AlBr* on Al/Sc-terminated Al3Sc(111) | detailed balance with unit sticking on r2SCAN+rVV10//rev-vdW-DF2 (remark: the same calculation in rev-vdW-DF2 missed its lab check on binding energies) | log10 of the thermal desorption rate constant k_des in s⁻¹ at 200 °C: -10.4 | log10 of the thermal desorption rate constant k_des in s⁻¹ at 300 °C: -5.9 | log10 of the thermal desorption rate constant k_des in s⁻¹ at 400 °C: -2.7
AlF3 on Al-terminated RuAl(100) | detailed balance with unit sticking on optB88-vdW//rev-vdW-DF2 (remark: the same calculation in rev-vdW-DF2 missed its lab check on binding energies) | log10 of the thermal desorption rate constant k_des in s⁻¹ at 200 °C: -11.8 | log10 of the thermal desorption rate constant k_des in s⁻¹ at 300 °C: -6.8 | log10 of the thermal desorption rate constant k_des in s⁻¹ at 400 °C: -3.3
SiH2F2(ads) on Si-terminated TiSi2(111), C54 phase | detailed balance with unit sticking on r2SCAN+rVV10//rev-vdW-DF2 (remark: the same calculation in rev-vdW-DF2 missed its lab check on binding energies; some starts fell apart, so it may be short-lived) | log10 of the thermal desorption rate constant k_des in s⁻¹ at 200 °C: 11.3 | log10 of the thermal desorption rate constant k_des in s⁻¹ at 300 °C: 12.1 | log10 of the thermal desorption rate constant k_des in s⁻¹ at 400 °C: 12.6
SiCl4 on Si-terminated tetragonal MoSi2(112) | detailed balance with unit sticking on r2SCAN+rVV10//rev-vdW-DF2 (remark: the same calculation in rev-vdW-DF2 missed its lab check on binding energies) | log10 of the thermal desorption rate constant k_des in s⁻¹ at 200 °C: 11.8 | log10 of the thermal desorption rate constant k_des in s⁻¹ at 300 °C: 12.4 | log10 of the thermal desorption rate constant k_des in s⁻¹ at 400 °C: 12.8
Ni(EtCp)2 adsorbed on Si-terminated NiSi2(111) | detailed balance with unit sticking on optB88-vdW//rev-vdW-DF2 (remark: the same calculation in rev-vdW-DF2 missed its lab check on binding energies) | log10 of the thermal desorption rate constant k_des in s⁻¹ at 200 °C: 3.4 | log10 of the thermal desorption rate constant k_des in s⁻¹ at 300 °C: 6.2 | log10 of the thermal desorption rate constant k_des in s⁻¹ at 400 °C: 8.2
Mo(CO)6 adsorbed on Mo/N-terminated β-Mo2N(001) | detailed balance with unit sticking on rev-vdW-DF2 (remark: this method missed its lab check on binding energies) | log10 of the thermal desorption rate constant k_des in s⁻¹ at 200 °C: -17.8 | log10 of the thermal desorption rate constant k_des in s⁻¹ at 300 °C: -11.3 | log10 of the thermal desorption rate constant k_des in s⁻¹ at 400 °C: -6.7
MoOBr on Si-terminated Mo3Si(110) | detailed balance with unit sticking on r2SCAN+rVV10//rev-vdW-DF2 (remark: the same calculation in rev-vdW-DF2 missed its lab check on binding energies) | log10 of the thermal desorption rate constant k_des in s⁻¹ at 200 °C: -35.5 | log10 of the thermal desorption rate constant k_des in s⁻¹ at 300 °C: -26.1 | log10 of the thermal desorption rate constant k_des in s⁻¹ at 400 °C: -19.5
HMe-amd adsorbed on Ni-terminated δ-Ni2Si(100) (axes b < a < c), HMe-amd: N,N'-dimethylacetamidine | detailed balance with unit sticking on optB88-vdW//rev-vdW-DF2 (remark: the same calculation in rev-vdW-DF2 missed its lab check on binding energies) | log10 of the thermal desorption rate constant k_des in s⁻¹ at 200 °C: -1.7 | log10 of the thermal desorption rate constant k_des in s⁻¹ at 300 °C: 1.8 | log10 of the thermal desorption rate constant k_des in s⁻¹ at 400 °C: 4.3
HN(CH3)2 on Si-terminated NbSi2(10-12) | detailed balance with unit sticking on r2SCAN+rVV10//rev-vdW-DF2 (remark: the same calculation in rev-vdW-DF2 missed its lab check on binding energies) | log10 of the thermal desorption rate constant k_des in s⁻¹ at 200 °C: 4.3 | log10 of the thermal desorption rate constant k_des in s⁻¹ at 300 °C: 6.4 | log10 of the thermal desorption rate constant k_des in s⁻¹ at 400 °C: 7.9
(CH3)3CNH2 on Ru(0001) | detailed balance with unit sticking on optB88-vdW//rev-vdW-DF2 (remark: the same calculation in rev-vdW-DF2 missed its lab check on binding energies) | log10 of the thermal desorption rate constant k_des in s⁻¹ at 200 °C: 1.9 | log10 of the thermal desorption rate constant k_des in s⁻¹ at 300 °C: 4.5 | log10 of the thermal desorption rate constant k_des in s⁻¹ at 400 °C: 6.3
CH4* on Al/Co-terminated CoAl(110) | detailed balance with unit sticking on rev-vdW-DF2 (remark: this method missed its lab check on binding energies) | log10 of the thermal desorption rate constant k_des in s⁻¹ at 200 °C: 11.6 | log10 of the thermal desorption rate constant k_des in s⁻¹ at 300 °C: 11.6 | log10 of the thermal desorption rate constant k_des in s⁻¹ at 400 °C: 11.6
Al(CH3CH(CH2)CH3)F2 adsorbed on Al/Ni-terminated NiAl(110) | detailed balance with unit sticking on RPBE//rev-vdW-DF2 (remark: the same calculation in rev-vdW-DF2 missed its lab check on binding energies) | log10 of the thermal desorption rate constant k_des in s⁻¹ at 200 °C: 9.4 | log10 of the thermal desorption rate constant k_des in s⁻¹ at 300 °C: 10.9 | log10 of the thermal desorption rate constant k_des in s⁻¹ at 400 °C: 12.0